Calculated properties

We ran r2SCAN+rVV10 on the Mg-Pb-Bi compound Mg2PbBi2 (P-3m1, trigonal) and found that its average net Bader charge per Mg atom is 1.50 e, its average net Bader charge per Pb atom is 0.53 e and its average net Bader charge per Bi atom is -1.77 e.

We ran r2SCAN+rVV10 on C11H10N2O5 (P-1, triclinic) and found that its mean Bader atomic volume of carbon is 8.9 Å³, its mean Bader atomic volume of hydrogen is 5.9 Å³, its mean Bader atomic volume of oxygen is 16.6 Å³ and its mean Bader atomic volume of nitrogen is 8.8 Å³.